Computed values

Within PBEsol, with HSE06's band energies, Cd2SnGeP4 (I-4, no. 82) is found to have an acoustic-phonon resistivity share ρac/ρ for electrons (nearest 5%) of 0.00 %, an electron transport relaxation time τe of 250 fs, an electron mobility along the highest-mobility axis (full matrix elements) of 4300 cm²/(V s), an absolute value of the Seebeck coefficient S at n = 10¹⁸ cm⁻³ (n-type, same model) of 170 μV/K, a conduction-band density-of-states mass from the HSE06 band structure of 0.10 m0 and a basal-plane electron mobility (tetragonal, trigonal or hexagonal crystal) of 3900 cm²/(V s).

γ-Bi2WO6 was studied in G₀W₀@r²SCAN (with r²SCAN's spin-orbit coupling added), where its minimum vertical band gap from one-shot GW with spin-orbit coupling equals 3.69 eV and its calculated difference between the direct and fundamental band gaps (G0W0+SOC) equals 0.01 eV.

Within r2SCAN meta-GGA, ScZrN2 (P4/mmm) is found to have an E_f of -2.11 eV atom⁻¹.

Li3Pd4 (I4/mmm, no. 139) was studied in r²SCAN+rVV10, where its magnetic moment per atom equals 0.00 μ_B/atom.

Sr3Fe3TaSi2O14 (P321, no. 150) was studied in HSE06 hybrid DFT (remark: the magnetic order is undecided), where its largest atom-resolved magnetic moment equals 3.85 μ_B, its spontaneous magnetization equals 0.19 T and its magnetic energy difference ΔE = E_other − EFM (lowest-energy other order) equals -18 meV per magnetic atom.

Sr3Al2As4 (C2/c) was studied in r²SCAN+rVV10, where its κL along the highest-κ direction at 300 K (r2SCAN, BTE) equals 2.23 W m-1 K-1.

MoAl4 (Cmmm, no. 65) was studied in r2SCAN meta-GGA, where its average volume per atom equals 17.5 Å^3/atom.

Within r2SCAN meta-GGA, a Ni3RuSi2(130) slab (Pmc2_1, no. 26) (spin-restricted) is found to have an E_vac − EF of 4.86 eV.

Within r²SCAN with independent particles and HSE06's gap, where absorption reaches 1 per μm, InAlO3 (P63/mmc) (remark: by direct transitions alone, 0.34 eV above the indirect gap) is found to have an absorption onset (α = 1 μm⁻¹) of 4.45 eV.

Within r²SCAN+rVV10, Cu2ZnSiTe2S2 (P1) is found to have a density of 5.19 g/cc, a decomposition energy ΔEd (compound minus competing phases) of 48 meV per atom and a cohesive energy of 3.64 eV atom⁻¹.

Within r2SCAN meta-GGA, a ScZr5N4(401) slab (C2/m, no. 12) is found to have an E_vac − EF of 3.43 eV.

Sc2Co2Ni15 (R-3m, no. 166) was studied in r2SCAN meta-GGA, where its largest atom-resolved magnetic moment equals 1.98 μ_B, its spontaneous magnetization equals 0.58 T, its magnitude of the spin polarization at the Fermi level equals 68 % and its magnetic energy difference ΔE = E_other − EFM (lowest-energy other order) equals 23 meV per magnetic atom.

Within HSE06 hybrid DFT, Cd3BeS4 (I-42m) is found to have an E_f of -0.84 eV atom⁻¹.

Within r2SCAN meta-GGA, an Ag3ZnIn(010) slab (P2_1/m, no. 11) is found to have an E_vac − EF of 4.46 eV.

Within r2SCAN meta-GGA, Hf3MnPt12 (P4/mmm, no. 123) is found to have a modulus of rigidity of 102 GPa and a Young's modulus E of 269 GPa.

Within r²SCANh, Y2ZnO4 (C2/m, no. 12) (remark: without LO-TO splitting) is found to have a highest-frequency Γ mode without LO–TO splitting of 702 cm^-1.

Fe5Ir3 (R-3m, no. 166) was studied in r²SCAN+rVV10 (remark: the magnetic order is undecided), where its magnetic moment per atom equals 2.03 μ_B/atom.

chalcopyrite Ga0.5Al0.5As was studied in r²SCAN+rVV10, at 0 K, by one route, where its Ps equals 0 μC/cm².

Within AMSET without the carriers' screening of phonons (r²SCAN's bands fitted to HSE06's, without spin-orbit coupling), BiGeTe3 (P-31m) (temperature: 600, bands: hse06, carriers: electrons, doping: 19) is found to have an n-type Seebeck coefficient S (10¹⁹ cm⁻³, 600 K, AMSET) of -261 μV/K, an n-type PF_max at 600 K calculated with AMSET of 14.1 μW/(cm K²), an AMSET-calculated best-axis power factor (PF) at 600 K, maximized over electron concentration of 14.2 μW/(cm K²), an AMSET n-type PF_best/PF_worst at 600 K and the optimal doping for the best axis of 1.0 and a maximum figure of merit zT under electron doping at 600 K using an assumed lattice thermal conductivity of 0.59.

Within r2SCAN meta-GGA, SmPdGa (Pnma) is found to have an average volume per atom of 20.3 Å^3/atom.

CsZnPO4 (Pna2_1, no. 33) was studied in TASK, where its calculated smallest vertical gap minus fundamental gap at the TASK level equals 0.00 eV.

In2AlP3 (I-4m2, no. 119) was studied in r2SCAN meta-GGA, where its high-frequency dielectric constant ε∞ (r2SCAN) equals 8.73.

Rb4NaTa5O15 (Pm, no. 6) was studied in r²SCANh, where its calculated energy gap equals 3.54 eV.

Within r²SCAN+rVV10, In5Sb3S3 (Pmm2) is found to have an average volume per atom of 32.4 Å^3/atom.